Q: What does rVV10 give for Sn incorporated on the Te sublattice (Sn_Te) in β-GaTe (site fraction 1/16)?
A: The D(E) averaged from about 0.4 eV below to about 0.4 eV above EF is 0.137 states/eV per atom.

Q: What does HISS give for a (010) film of TaPd6Cu5 (about 12 Å thick ({110} on the underlying tetragonal axes), with Ag for the outermost Cu)?
A: The work function is 4.40 eV.